DFT results

We ran PBEsol on the (100) surface of tetragonal Al1 Ba1 Ga1 (#129) (11.1-Å-thick slab) and found that its work function φ is 2.81 eV.
When the (112̄0) surface of rhombohedral Cu2 Sn1 Sr1 (#166) (8.9-Å-thick slab) is calculated with HSE06 (remark: doubtful: this k-mesh is coarse for a metal), the work function φ is 3.57 eV.
When the (110) surface of tetragonal Al1 Ta1 Ti1 W1 (#99) (11.5-Å-thick slab) is calculated with r2SCAN, the work function φ is 4.84 eV.
When the (311) surface of L12 Pd₃Sn (3.6-Å-thick slab) is calculated with EV93, the work function φ is 4.13 eV.